Calculated properties

| compound | symmetry | system | theory | remark | result |
|---|---|---|---|---|---|
| adsorbed Ca atom on the Ca termination of C15 Al2Ca(311) | - | bulk-terminated, minimum-surface-energy termination | PBEsol + transition-state theory with r2SCAN vibrations | the same calculation in r2SCAN missed its lab check on pure metals' adatoms; this ideal face wouldn't be stable in equilibrium | lg D_defect (D in cm²/s, 300 °C, along [0-11]) -9.8 |
| cubic Al3Zr | Pm-3m | paired Al and Zr vacancies | PBEsol + transition-state theory with r2SCAN vibrations | the same calculation in r2SCAN missed its lab check on diffusion in compounds; a lower path may exist | base-10 logarithm of the defect diffusivity in cm²/s at 300 °C -21.4 |